Task: estimate the PET-OMat-S (machine-learned potential) result for Ba$_{2}$ScTaO$_{6}$ (P4/mmm) ((110) plane strained biaxially by +1.5%).
Answer: average volume per atom 14.7 Å³/atom

Q: What does DFT-PBE give for BaEu$_{3}$O$_{4}$ (Pm$\bar{3}$m)?
A: The average volume per atom is 17.7 Å³/atom.

Q: What does PET-MAD-S 1.6+D3(BJ) (machine-learned potential) give for HfZr$_{3}$S$_{2}$Se$_{6}$ (Pm)?
A: The average volume per atom is 24.8 Å³/atom.

Q: What does DFT-PBE give for Hg5Se2Te3 (R3m) (+3% biaxial strain in the (001) plane)?
A: The unit-cell edge length c is 54.99 Å, the ρ$_{calc}$ is 7.198 g cm⁻³, the average nearest-neighbour interatomic distance is 2.798 Å, the shortest Te nearest-neighbour distance is 2.866 Å, the distance from tellurium to the furthest atom in its first coordination sphere is 2.893 Å and the out-of-plane strain ε$_{⊥}$ for the (001) orientation is -2.204 %.

Q: What does PBE+D3(BJ) give for TaWSe$_{4}$ (P$\bar{6}$m2)?
A: The formation enthalpy is -0.67 eV/atom.

Task: estimate the PBE+D3 result for GeSi$_{3}$O$_{8}$ (C2/m).
Answer: hole effective mass (harmonic mean over directions) 1.282 m₀

Q: What does DFT (LDA) give for In$_{3}$AsSb$_{2}$ (Cc) (P1 chemical order, 56% hetero-pairs) (remark: doubtful: it includes the strain energy of another functional's geometry)?
A: The relative energy E$_{rel}$ (reference: Imm2 ordering) is -1.390 meV per atom.

Task: estimate the AM05 result for SrBaRu$_{2}$O$_{6}$ (Fm$\bar{3}$m) ((001) plane strained biaxially by -4.5%).
Answer: net magnetization 0.00 μB/atom

Q: What does DFT-PBE give for NaBiO$_{2}$ (C2/c)?
A: The lowest Γ-point phonon frequency excluding acoustic modes (imaginary reported as negative) is 70.72 cm⁻¹.

Task: estimate the DFT (LDA) result for MgZnO$_{2}$ (Imma).
Answer: relative energy E$_{rel}$ (reference: R$\bar{3}$m ordering) -2.103 meV per atom

Task: estimate the DFT-PBEsol result for MgZn$_{6}$O$_{7}$ (R3m).
Answer: average volume per atom 11.8 Å³/atom

Q: What does PBE0@PBE give for a 2D form of PbBr$_{2}$?
A: The ionization potential is 8.04 eV.